First-principles data

triclinic Bi₁₁Co₂O₂₀ [P1, no. 1] was studied in r²SCAN+U, where its hole effective mass at 8° from [10−1] equals 1.1 mₑ, its hole effective mass at 7° from [1−11] equals 1.8 mₑ and its hole effective mass at 15° from [111] equals 3.0 mₑ.
Within r2SCAN, trigonal K₃InC₁₂O₁₂F₁₈ [P-3, no. 147] is found to have an effective hole mass parallel to the ab plane of 33 mₑ.
Within r²SCAN+U, orthorhombic HoFeO₃ is found to have a mh* (∥ a) of 2.5 mₑ, a mh* (∥ c) of 2.8 mₑ and a hole effective mass along the b axis of 4.0 mₑ.
Within r2SCAN, CuTi2O2(PO4)2 [P21/c] is found to have a mh* (∥ c) of 22 mₑ.
Within r2SCAN, orthorhombic CsDy₂Cu₃S₅ [Cmcm, no. 63] is found to have a mh* (∥ c) of 0.86 mₑ, a mh* (∥ a) of 2.2 mₑ and a hole effective mass along the b axis of 7.8 mₑ.
monoclinic SbAsSe₃ [P2₁/m, no. 11] was studied in r²SCAN+rVV10, where its effective mass of holes at 15° to the c-axis equals 0.27 mₑ, its hole effective mass along the b axis equals 1.5 mₑ and its mh* (15° from a*) equals 1.8 mₑ.
monoclinic LaAc₂NpO₈ [P2/m, no. 10] was studied in r2SCAN, where its hole effective mass perpendicular to the ab plane equals 0.77 mₑ, its hole effective mass along the b axis equals 8.5 mₑ and its mh* (∥ a) equals 13 mₑ.
monoclinic Cs₃Pm₂DySe₆ [C2/m, no. 12] was studied in r²SCAN+rVV10, where its mh* (∥ a) equals 0.57 mₑ, its hole effective mass along the b axis equals 0.57 mₑ and its hole effective mass perpendicular to the ab plane equals 3.7 mₑ.
triclinic C₁₇H₁₄N₂O₄ [P-1, no. 2] was studied in r²SCAN+rVV10, where its hole effective mass along [1−10] equals 2.0 mₑ and its mh* (11° from c*) equals 31 mₑ.
Within r2SCAN, KDyP4O12 [C2/c] is found to have an effective mass of holes at 3° to the c-axis of 3.3 mₑ and a mh* (3° from a*) of 31 mₑ.
monoclinic CaIn₂I₄ [C2/m, no. 12] was studied in r²SCAN+rVV10, where its mh* (11° from a*) equals 1.3 mₑ, its effective mass of holes at 11° to the c-axis equals 1.8 mₑ and its hole effective mass along the b axis equals 1.9 mₑ.
monoclinic Ca₂PtPuO₆ [C2/m, no. 12] was studied in r2SCAN, where its mh* (∥ c) equals 1.6 mₑ and its hole effective mass along the b axis equals 1.8 mₑ.
Within r2SCAN, monoclinic Rb₂Na₃IO₆ [C2/m, no. 12] is found to have a hole effective mass at 16° from the a axis of 5.0 mₑ and a mh* (16° from c*) of 12 mₑ.
orthorhombic ordered FrBr₀.₈Cl₀.₂ [Immm, no. 71] was studied in r²SCAN+rVV10, where its hole effective mass along the b axis equals 0.86 mₑ, its mh* (∥ a) equals 17 mₑ and its mh* (∥ c) equals 27 mₑ.
orthorhombic SrCaBiSbO₆ [P222, no. 16] was studied in r2SCAN, where its mh* (∥ a) equals 0.87 mₑ, its hole effective mass along the b axis equals 0.96 mₑ and its mh* (∥ c) equals 4.9 mₑ.
Within r²SCAN+rVV10, monoclinic CaSe₂ [C2/c, no. 15] is found to have a hole effective mass at 4° from the a axis of 0.64 mₑ, a hole effective mass along the b axis of 1.1 mₑ and a mh* (4° from c*) of 1.5 mₑ.